dissociation of adsorbed CH₃CH(CH₃)OH into CH₃CH(CH₃)O* and H* on Ru(0001) bearing 1.3 1,5-cyclooctadiene per nm², 1.59 nm² cell, cod: 1,5-cyclooctadiene; optB88-vdW//rev-vdW-DF2 (remark: the same calculation in rev-vdW-DF2 missed its lab check on clean surfaces' barriers; the clean surface's cell may differ in width); difference in gas-referenced transition-state energy between the covered and clean surfaces (covered − clean): 0.00 eV